crystal	space group	system	functional	remark	result
N_O in low-density a-InGaZnO4 (5.24 g/cm³)	-	at an O site originally bonded to Ga at 1.82 Å, Zn at 1.90 Å, In at 2.11 Å, Fermi level at the conduction band minimum, against ½N2 and ½O2	HSE06 (relaxed in HSE06)	a learned potential made the glass; not checked against measurements, and a related check on crystals missed; one site in one model; includes a lasting rearrangement of the glass	formation energy (charge -1) 3.74 eV
Ru(10-11) with adsorbed cyclo-CCCH(O)CHCH	-	-	r2SCAN+rVV10//rev-vdW-DF2	the same calculation in rev-vdW-DF2 missed its lab check	formation energy (against H2O(g), CH4(g) and H2(g)) 5.92 eV
H interstitial near the interfaces of Hf0.5Zr0.5O2 on SiO2 on Si(001)	-	2.0 Å into the amorphous Hf0.5Zr0.5O2 from interface 3, the second interface of SiO2 with Hf0.5Zr0.5O2, bonded to 1 O at charge +1, bonded to 1 Hf + 1 Zr at charge -1, Fermi level at the VBM of Si, against H2 molecules	HSE06	one site in one model; its depth differs with its charge; not checked against measurements	formation energy (charge -1) 0.84 eV
cyclo[CH2CHCHCHCHCH] adsorbed on N/Ti-terminated TiN(100)	-	-	RPBE//rev-vdW-DF2	the same calculation in rev-vdW-DF2 missed its lab check	formation energy (against CH4(g) and H2(g)) 7.77 eV
interstitial H near the interfaces of SiO2 on 4H-SiC(0001) and (000-1)	-	1.2 Å into the amorphous SiO2 from interface 1, the Si face, (0001), of 4H-SiC against SiO2, bonded to 1 C at charge +2, bonded to 1 Si at charge -1, Fermi level at the VBM of 4H-SiC, against H2 molecules	HSE06	one site in one model; not checked against measurements	formation energy (charge +1) -2.19 eV; formation energy (charge 0) -0.53 eV
Cl_i in a-In-Ga-Zn-O (In:Ga:Zn = 10:1:1)	-	at a site where it rests at charge -1 as a chloride ion, with Cl bonded to Zn at 2.37 Å, In at 2.72 Å, Fermi level at the conduction band minimum, against ½Cl2	HISS	a learned potential made the glass; not checked against measurements; one site in one model	formation energy (charge -1) -1.67 eV
cyclo[C(CC)CCH(O)CHCHCH] adsorbed on Mo(111)	-	-	optB88-vdW//rev-vdW-DF2	the same calculation in rev-vdW-DF2 missed its lab check	formation energy (against CH4(g), H2O(g) and H2(g)) 6.83 eV
N on O's site in amorphous In-Ga-Zn oxide (In:Ga:Zn = 4:2:3)	-	mean over sites, Fermi level at the conduction band minimum, against ½N2 and ½O2	DD-PBE0	a learned potential made the glass; not checked against measurements, and a related check on crystals missed	formation energy (charge +1) 5.89 eV; formation energy (charge -1) 3.65 eV
CH3C(C)NH2 on the (111) surface of rhodium	-	-	optB88-vdW//rev-vdW-DF2	the same calculation in rev-vdW-DF2 missed its lab check	formation energy (against CH4(g), NH3(g) and H2(g)) 2.06 eV
interstitial O in amorphous Ga-Zn oxide (Ga:Zn = 1:5)	-	at a site where it rests at charge 0 as a peroxide ion, with O bonded to Zn at 1.93 Å, Zn at 2.08 Å, and O bonded to Zn at 1.94 Å, Zn at 1.98 Å, Fermi level at the conduction band minimum, against ½O2	HSE06 (relaxed in HSE06)	a learned potential made the glass; not checked against measurements, and a related check on crystals missed; one site in one model; a lower form of another sort isn't counted	formation energy (charge -1) 0.32 eV
C2(ads) on CoSi2(111) with Si termination	-	-	RPBE//rev-vdW-DF2	the same calculation in rev-vdW-DF2 missed its lab check	formation energy (against CH4(g) and H2(g)) 4.62 eV
interstitial H near the interface of SiO2 on Si0.5Ge0.5(001) strained to Si	-	2.1 Å into the Si0.5Ge0.5 from interface 1, bonded to 2 Si at charge +1, bonded to 1 Si at charge -1, Fermi level at the VBM of Si0.5Ge0.5, against H2 molecules	r²SCAN	one site in one model; includes a wider rearrangement of the stack; not checked against measurements	formation energy (charge 0) 1.36 eV
interstitial O in amorphous In-Zn oxide (In:Zn = 1:2)	-	at a site where it rests at charge 0 as a peroxide ion, with O bonded to Zn at 1.95 Å, Zn at 2.30 Å, In at 2.31 Å, and O bonded to Zn at 1.93 Å, Zn at 2.11 Å, Zn at 2.41 Å, Fermi level at the conduction band minimum, against ½O2	r²SCAN	a learned potential made the glass; not checked against measurements, and a related check on crystals missed; a single hole may be bound too weakly; one site in one model	formation energy (charge -1) 0.00 eV
Ti-on-Hf substitutional defect near the amorphous HfO2/amorphous SiO2 heterointerface	-	0.4 Å into the amorphous HfO2 from interface 2, at a site bonded to 7 O, Fermi level at the VBM of amorphous HfO2, against hcp Ti and hcp Hf	r²SCAN	one site in one model; not converged with the cell's size; not checked against measurements	formation energy (charge -1) 4.38 eV
CNH on the (111) surface of iridium	-	-	RPBE//rev-vdW-DF2	the same calculation in rev-vdW-DF2 missed its lab check	formation energy (against CH4(g), NH3(g) and H2(g)) 1.93 eV
one F atom replacing one O atom in amorphous Ga-Zn oxide (Ga:Zn atomic ratio 5:1)	-	at an O site originally bonded to Ga at 1.80 Å, Ga at 1.83 Å, Zn at 2.03 Å, Fermi level at the conduction band minimum, against ½F2 and ½O2	HSE06 (relaxed in HSE06)	a learned potential made the glass; not checked against measurements; one site in one model; the ion has left its site, so it's more like an interstitial near a neutral vacancy	formation energy (charge -1) -0.12 eV
Ta(HCl)NCl3(ads) on nitrogen-terminated ε-TaN(10-11)	-	-	optB88-vdW//rev-vdW-DF2	the same calculation in rev-vdW-DF2 missed its lab check; some starts fell apart, so it may be short-lived	formation energy (against Ta(s), HCl(g), NH3(g) and H2(g)) -7.69 eV
Al(CH3)3F adsorbed on an aluminum-terminated RuAl(100) slab precovered with 16.7 fluorine atoms per nm²	-	1.07 nm² cell	RPBE//rev-vdW-DF2	the same calculation in rev-vdW-DF2 missed its lab check on clean surfaces; the surface itself rearranges; an adsorbed state may be short-lived; the search may have missed a lower arrangement of the layer	formation energy (against Al(s), CH4(g), HF(g) and H2(g)) 2.13 eV
SiH2Cl adsorbed on the Co/Si termination of CoSi(100)	-	-	RPBE//rev-vdW-DF2	the same calculation in rev-vdW-DF2 missed its lab check	formation energy (against SiH4(g), HCl(g) and H2(g)) -1.39 eV
Cl_O in amorphous In-Ga-Zn-O (In:Ga:Zn = 5:1:3)	-	at an O site originally bonded to In at 2.07 Å, Zn at 2.15 Å, In at 2.23 Å, In at 2.34 Å, Fermi level at the conduction band minimum, against ½Cl2 and ½O2	HSE06	a learned potential made the glass; not checked against measurements; one site in one model; may include the glass's own relaxation	formation energy (charge +1) 0.32 eV
Mo2N	I41/amd	neutral molybdenum monovacancy (V_Mo), rich limits set by the pure elements or spontaneous vacancies, ignoring other compounds	PBEsol on r2SCAN geometries	not checked against measurements; the host's order may not be its lowest; the perfect host can distort, which makes this less sure	formation energy (Mo-rich) 0.43 eV; formation energy (N-rich) 0.13 eV
one H atom captured in an O vacancy in a-InGaZnO_x (In:Ga:Zn = 2:1:2)	-	mean over sites, Fermi level at the conduction band minimum, against ½O2 and ½H2	DD-PBE0	a learned potential made the glass; not checked against measurements	formation energy (charge +1) 3.30 eV
CH3NC(CH3)NCH adsorbed on Ru/Si-terminated CsCl-type RuSi(110)	-	-	RPBE//rev-vdW-DF2	the same calculation in rev-vdW-DF2 missed its lab check	formation energy (against CH4(g), NH3(g) and H2(g)) 6.59 eV
O_i in a-In-Ga-Zn-O (In:Ga:Zn = 2:1:3)	-	at a site where it rests at charge 0 as a peroxide ion, with O bonded to Ga at 1.91 Å, In at 2.38 Å, and O bonded to Zn at 2.01 Å, Zn at 2.02 Å, Zn at 2.15 Å, Fermi level at the conduction band minimum, against ½O2	r²SCAN	a learned potential made the glass; not checked against measurements, and a related check on crystals missed; a single hole may be bound too weakly; one site in one model; includes a lasting rearrangement of the glass	formation energy (charge -1) 0.25 eV